Computed values

compound	symmetry	method	result
GaSi3C3N	R3m	G0W0@r2SCAN (with r2SCAN's spin-orbit coupling added)	theoretical least direct gap by G0W0 with spin-orbit coupling 4.03 eV; theoretical excess of the least direct gap over the band gap by G0W0 with spin-orbit coupling 1.09 eV
Fe4Bi2O9 (100) surface	Pbam	r2SCAN	surface energy 0.83 J/m2
Mo3Hg2I7Br	P-1	r2SCAN+rVV10	volume 33.5 Å³/atom
Al2PtIr5Sc6CsTe2	P-4m2	r2SCAN	formation energy -1.17 eV/atom